First-principles data

Q: What does Meep, on r2SCAN with the gap of HSE06 give for sulvanite-type copper tantalum selenide?
A: The wire-grid extinction ratio (ER) at λ = 248 nm is 25.4 dB and the optical transmission through the wire-grid polarizer (WGP) at 248 nm is 45 %.

Q: What does Meep, on r2SCAN with the gap of HSE06 give for LiSrPbReO6 in R3?
A: The wire-grid extinction ratio (ER) at λ = 248 nm is 18.2 dB and the optical transmission through the wire-grid polarizer (WGP) at 248 nm is 44 %.

Task: estimate the Meep, on r2SCAN+D4 with the gap of HSE06 result for Cu2Li4Te3 in P-3m1.
Answer: wire-grid extinction ratio (ER) at λ = 248 nm 28.1 dB and optical transmission through the wire-grid polarizer (WGP) at 248 nm 45 %

Q: What does Meep, on r2SCAN+rVV10 give for BiCdIr in F-43m?
A: The wire-grid extinction ratio (ER) at λ = 248 nm is 26.2 dB and the optical transmission through the wire-grid polarizer (WGP) at 248 nm is 45 %.

Task: estimate the Meep, on r2SCAN result for Ba2SrOs3Ir3B6 in F222.
Answer: wire-grid extinction ratio (ER) at λ = 248 nm 28.1 dB and optical transmission through the wire-grid polarizer (WGP) at 248 nm 44 %

Q: What does Meep, on r2SCAN with the gap of HSE06 give for chalcopyrite lithium indium ditelluride (gap: HSE06, wavelength: 248, period: 100, width: 30, height: 150)?
A: The wire-grid extinction ratio (ER) at λ = 248 nm is 37.5 dB and the optical transmission through the wire-grid polarizer (WGP) at 248 nm is 44 %.

Q: What does Meep, on r2SCAN+rVV10 with the gap of HSE06 give for BiAgOS in P4/nmm?
A: The wire-grid extinction ratio (ER) at λ = 248 nm is 44.8 dB and the optical transmission through the wire-grid polarizer (WGP) at 248 nm is 35 %.

Task: estimate the Meep, on r2SCAN with the gap of HSE06 result for CuLiO2 in P21/c (gap: HSE06, wavelength: 248, period: 100, width: 30, height: 150).
Answer: wire-grid extinction ratio (ER) at λ = 248 nm 23.0 dB and optical transmission through the wire-grid polarizer (WGP) at 248 nm 47 %

Q: What does Meep, on r2SCAN with the gap of HSE06 give for ZrPd2S4 in I41/a?
A: The wire-grid extinction ratio (ER) at λ = 248 nm is 41.3 dB and the optical transmission through the wire-grid polarizer (WGP) at 248 nm is 40 %.

Q: What does Meep, on r2SCAN with the gap of HSE06 give for Ga4OSe4 in P2/m?
A: The wire-grid extinction ratio (ER) at λ = 248 nm is 36.0 dB and the optical transmission through the wire-grid polarizer (WGP) at 248 nm is 39 %.

Q: What does Meep, on r2SCAN+D4 with the gap of HSE06 give for Li2Ag4Te3 in P3m1?
A: The wire-grid extinction ratio (ER) at λ = 248 nm is 41.9 dB and the optical transmission through the wire-grid polarizer (WGP) at 248 nm is 40 %.

Task: estimate the Meep, on r2SCAN with the gap of G₀W₀@r2SCAN result for MoMgSrBaO6 in F-43m (gap: G0W0, wavelength: 248, period: 100, width: 30, height: 150).
Answer: wire-grid extinction ratio (ER) at λ = 248 nm 31.9 dB and optical transmission through the wire-grid polarizer (WGP) at 248 nm 43 %

Q: What does Meep, on r2SCAN with the gap of HSE06 give for TaTiHf2Pb2BaKS12 in P-1?
A: The wire-grid extinction ratio (ER) at λ = 248 nm is 53.0 dB and the optical transmission through the wire-grid polarizer (WGP) at 248 nm is 41 %.

Task: estimate the Meep, on r2SCAN+U with the gap of HSE06 result for NbV3O10 in Pc.
Answer: wire-grid extinction ratio (ER) at λ = 248 nm 55.0 dB and optical transmission through the wire-grid polarizer (WGP) at 248 nm 40 %

Q: What does Meep, on r2SCAN with the gap of HSE06 give for Zn3CdMg2Cs4Te8 in C2?
A: The wire-grid extinction ratio (ER) at λ = 248 nm is 55.6 dB and the optical transmission through the wire-grid polarizer (WGP) at 248 nm is 41 %.

Task: estimate the Meep, on r2SCAN+rVV10 with the gap of HSE06 result for V2Ti4O13 in C2/c.
Answer: wire-grid extinction ratio (ER) at λ = 248 nm 47.1 dB and optical transmission through the wire-grid polarizer (WGP) at 248 nm 39 %

Q: What does Meep, on r2SCAN+D4 give for As2Te in P-3m1?
A: The wire-grid extinction ratio (ER) at λ = 248 nm is 18.7 dB and the optical transmission through the wire-grid polarizer (WGP) at 248 nm is 45 %.

Task: estimate the Meep, on r2SCAN with the gap of HSE06 result for Au3AgSi4P4 in P63mc.
Answer: wire-grid extinction ratio (ER) at λ = 248 nm 38.6 dB and optical transmission through the wire-grid polarizer (WGP) at 248 nm 44 %

Q: What does Meep, on r2SCAN with the gap of HSE06 give for Bi6O6TeBr4 in R-3m?
A: The wire-grid extinction ratio (ER) at λ = 248 nm is 37.5 dB and the optical transmission through the wire-grid polarizer (WGP) at 248 nm is 43 %.

Task: estimate the Meep, on r2SCAN with the gap of HSE06 result for AlGa3Cd4Ag4Te6Se6 in P1.
Answer: wire-grid extinction ratio (ER) at λ = 248 nm 57.7 dB

Task: estimate the Meep, on r2SCAN with the gap of HSE06 result for SnPbO2 in P4mm.
Answer: wire-grid extinction ratio (ER) at λ = 248 nm 40.7 dB and optical transmission through the wire-grid polarizer (WGP) at 248 nm 43 %

Task: estimate the Meep, on r2SCAN result for TaZr3LiN6 in C2 (gap: own, wavelength: 248, period: 100, width: 30, height: 150).
Answer: wire-grid extinction ratio (ER) at λ = 248 nm 37.4 dB and optical transmission through the wire-grid polarizer (WGP) at 248 nm 44 %

Q: What does Meep, on r2SCAN give for Os3Ru2Re9W in P-62m?
A: The wire-grid extinction ratio (ER) at λ = 248 nm is 33.8 dB and the optical transmission through the wire-grid polarizer (WGP) at 248 nm is 57 %.

Task: estimate the Meep, on r2SCAN with the gap of HSE06 result for ThPd6O8 in Fm-3m (gap: HSE06, wavelength: 248, period: 100, width: 30, height: 150).
Answer: wire-grid extinction ratio (ER) at λ = 248 nm 19.7 dB and optical transmission through the wire-grid polarizer (WGP) at 248 nm 44 %

Task: estimate the Meep, on r2SCAN with the gap of HSE06 result for BiLa2NaSeS in P-3m1.
Answer: wire-grid extinction ratio (ER) at λ = 248 nm 54.3 dB and optical transmission through the wire-grid polarizer (WGP) at 248 nm 41 %

Task: estimate the Meep, on r2SCAN with the gap of HSE06 result for Hg2BeTe3 in Imm2.
Answer: wire-grid extinction ratio (ER) at λ = 248 nm 35.3 dB and optical transmission through the wire-grid polarizer (WGP) at 248 nm 44 %

Q: What does Meep, on r2SCAN with the gap of HSE06 give for lead monoxide in Ibam?
A: The wire-grid extinction ratio (ER) at λ = 248 nm is 44.9 dB and the optical transmission through the wire-grid polarizer (WGP) at 248 nm is 41 %.

Task: estimate the an index that was given by hand result for V2Ti3O11 in C2/c (gap: HSE06, wavelength: 248, period: 100, width: 30, height: 150) (remark: a lower bound, with an index that was given by hand).
Answer: wire-grid extinction ratio (ER) at λ = 248 nm 66.1 dB

Task: estimate the Meep, on r2SCAN result for Nb15Si4N21 in P-6m2 (gap: HSE06, wavelength: 248, period: 100, width: 30, height: 150).
Answer: wire-grid extinction ratio (ER) at λ = 248 nm 46.3 dB and optical transmission through the wire-grid polarizer (WGP) at 248 nm 41 %

Task: estimate the Meep, on r2SCAN with the gap of HSE06 result for half-Heusler ScPdSb in F-43m (gap: HSE06, wavelength: 248, period: 100, width: 30, height: 150).
Answer: wire-grid extinction ratio (ER) at λ = 248 nm 30.4 dB and optical transmission through the wire-grid polarizer (WGP) at 248 nm 45 %

Q: What does Meep, on r2SCAN give for CuMnS2 in I-42d?
A: The wire-grid extinction ratio (ER) at λ = 248 nm is 10.5 dB and the optical transmission through the wire-grid polarizer (WGP) at 248 nm is 68 %.

Task: estimate the Meep, on r2SCAN with the gap of HSE06 result for Bi10Mo3O24 in C2.
Answer: wire-grid extinction ratio (ER) at λ = 248 nm 15.9 dB and optical transmission through the wire-grid polarizer (WGP) at 248 nm 55 %